According to r2SCAN+D4, SiNCl (#59) has an energy of formation of -1.1 eV/atom.

At the r2SCAN+rVV10 level, PtPoTe (#164) shows an energy of formation of -0.3 eV/atom.

According to LDA, the Sr-Pt-Cd compound SrPtCd (#189) has an energy of formation of -0.7 eV/atom.

According to r2SCAN+rVV10, AlCrTe2 (aluminum chromium telluride) (#122) has an energy of formation of -0.3 eV/atom.

At the r2SCAN level, Rb2BiReO6 (rubidium bismuth rhenium oxide) (#160) shows an energy of formation of -1.7 eV/atom.

According to r2SCAN+rVV10, KSbSe2 (#15) has an energy of formation of -0.8 eV/atom.

According to r2SCAN, D022 niobium trialuminide has an energy of formation of -0.5 eV/atom.

At the r2SCAN+rVV10 level, MgGa2Te2S2 (#166) shows an energy of formation of -0.9 eV/atom.

According to r2SCAN, Zr5Bi3Se (zirconium bismuth selenide) (#193) has an energy of formation of -0.7 eV/atom.

At the r2SCAN+rVV10 level, cubic potassium trifluorozincate shows an energy of formation of -2.9 eV/atom.

According to r2SCAN+rVV10, AgSb6PTe2 (#166) has an energy of formation of 0.0 eV/atom.

At the optB86b-vdW level, palladium phosphide sulfide (PdPS) (#60) shows an energy of formation of -0.5 eV/atom.